Calculated properties

* YbIr (Pm-3m, #221): r2SCAN nearest neighbours (Yb–Ir) 2.91 Å
* Ca2AgAu4Ge3 (P-4m2, #115): r2SCAN nearest neighbours (Au–Ge) 2.45 Å, nearest neighbours (Ag–Au) 2.69 Å, nearest neighbours (Ca–Ge) 3.32 Å
* Ta2V3Pt (P63/mmc, #194): r2SCAN nearest neighbours (V–V) 2.38 Å, nearest neighbours (V–Pt) 2.59 Å, nearest neighbours (Ta–Pt) 2.93 Å
* PdAgAu (C2/m, #12): r2SCAN nearest neighbours (Pd–Au) 2.82 Å, nearest neighbours (Ag–Ag) 2.83 Å
* HfFeAl (Amm2, #38): r2SCAN nearest neighbours (Fe–Fe) 2.45 Å, nearest neighbours (Fe–Al) 2.49 Å, nearest neighbours (Hf–Al) 2.91 Å, nearest neighbours (Hf–Fe) 2.91 Å
* Ni2SbTe3 (C2/m, #12): r2SCAN nearest neighbours (Ni–Te) 2.54 Å, nearest neighbours (Ni–Sb) 2.60 Å
* Ni12Sn3Sb (P4/mmm): r2SCAN nearest neighbours (Ni–Ni) 2.60 Å, nearest neighbours (Ni–Sb) 2.60 Å, nearest neighbours (Ni–Sn) 2.60 Å
* La3Ag3In8 (Immm): r2SCAN nearest neighbours (In–In) 2.86 Å, nearest neighbours (Ag–In) 2.87 Å, nearest neighbours (La–Ag) 3.33 Å, nearest neighbours (La–In) 3.38 Å
* Zr2Ir3Pt3 (Pmmm, #47): r2SCAN nearest neighbours (Zr–Ir) 2.78 Å, nearest neighbours (Ir–Pt) 2.79 Å, nearest neighbours (Pt–Pt) 2.81 Å
* CsMo3Se3 (P63/m, #176): r2SCAN+rVV10 nearest neighbours (Mo–Se) 2.62 Å, nearest neighbours (Cs–Se) 3.64 Å
* CsPuVCl6 (P312, #149): r2SCAN+U nearest neighbours (V–Cl) 2.52 Å, nearest neighbours (Pu–Cl) 2.74 Å, nearest neighbours (Cs–Cl) 3.49 Å
* Zr3NiRhAuZn3 (P-6, #174): r2SCAN nearest neighbours (Ni–Zn) 2.57 Å, nearest neighbours (Au–Zn) 2.61 Å, nearest neighbours (Rh–Zn) 2.66 Å, nearest neighbours (Zr–Ni) 2.75 Å
* Ag3Zn2F8 (C2/m): r2SCAN nearest neighbours (Zn–F) 2.01 Å, nearest neighbours (Ag–F) 2.18 Å
* La5CoRe3O16 (P-1, #2): r2SCAN+U nearest neighbours (Re–O) 1.90 Å, nearest neighbours (Co–O) 2.08 Å, nearest neighbours (La–O) 2.40 Å
* Ta6V3Ni3C2 (Imm2, #44): r2SCAN nearest neighbours (Ta–C) 2.14 Å, nearest neighbours (V–Ni) 2.38 Å, nearest neighbours (V–V) 2.52 Å
* C8H5F2N3S (P21/c, #14): r2SCAN+rVV10 nearest neighbours (H–N) 1.01 Å, nearest neighbours (C–H) 1.08 Å, nearest neighbours (C–N) 1.31 Å, nearest neighbours (C–F) 1.35 Å, nearest neighbours (C–C) 1.38 Å, nearest neighbours (C–S) 1.74 Å
* AcAsS3 (Pna21, #33): r2SCAN+rVV10 nearest neighbours (As–S) 2.27 Å, nearest neighbours (Ac–S) 2.99 Å
* CrPd3Cu2 (Cmmm): r2SCAN nearest neighbours (Pd–Cu) 2.61 Å, nearest neighbours (Cr–Pd) 2.64 Å
* K4AsBr (I41/amd, #141): r2SCAN+rVV10 nearest neighbours (K–As) 3.31 Å, nearest neighbours (K–Br) 3.46 Å
* NiPt2Te6 (C2/m, #12): r2SCAN+rVV10 nearest neighbours (Ni–Te) 2.58 Å, nearest neighbours (Pt–Te) 2.67 Å
* Ni2Pd6Zn (Fmmm, #69): r2SCAN nearest neighbours (Ni–Pd) 2.57 Å, nearest neighbours (Pd–Zn) 2.59 Å
* La2SbAs (R-3m, #166): r2SCAN+rVV10 nearest neighbours (La–As) 3.12 Å, nearest neighbours (La–Sb) 3.24 Å
* Ni4PtIn (F-43m, #216): r2SCAN nearest neighbours (Ni–Ni) 2.36 Å, nearest neighbours (Ni–In) 2.79 Å, nearest neighbours (Ni–Pt) 2.79 Å
* Hf6IrN (P-1, #2): r2SCAN nearest neighbours (Hf–N) 2.16 Å, nearest neighbours (Hf–Ir) 2.62 Å
* CaMg2WO6 (R3, #146): r2SCAN nearest neighbours (W–O) 1.89 Å, nearest neighbours (Mg–O) 1.98 Å, nearest neighbours (Ca–O) 2.23 Å
* Mg4AgAu15 (P4/mmm, #123): r2SCAN nearest neighbours (Mg–Au) 2.87 Å, nearest neighbours (Au–Au) 2.89 Å, nearest neighbours (Ag–Au) 2.90 Å
* Ca3Nb4O12F2 (R-3m, #166): r2SCAN nearest neighbours (Nb–O) 1.97 Å, nearest neighbours (Ca–F) 2.20 Å
* La2Fe5B4 (C2/m, #12): r2SCAN nearest neighbours (B–B) 1.69 Å, nearest neighbours (Fe–B) 2.10 Å, nearest neighbours (La–B) 2.87 Å
* Li2Cr3(P2O7)2 (P-1): r2SCAN+U nearest neighbours (P–O) 1.50 Å, nearest neighbours (Li–O) 1.99 Å, nearest neighbours (Cr–O) 2.02 Å
* C16H16Au2Cl4CuN10 (C2/m, #12): r2SCAN+rVV10 nearest neighbours (C–H) 1.08 Å, nearest neighbours (C–N) 1.15 Å, nearest neighbours (Cu–N) 1.97 Å, nearest neighbours (Au–C) 1.98 Å, nearest neighbours (Au–Cl) 2.30 Å
* Ti2VIn (P4/mmm, #123): r2SCAN nearest neighbours (Ti–V) 2.71 Å, nearest neighbours (Ti–In) 2.95 Å
* Pd6Sn2Sb (P-62m): r2SCAN nearest neighbours (Pd–Sn) 2.63 Å, nearest neighbours (Pd–Sb) 2.69 Å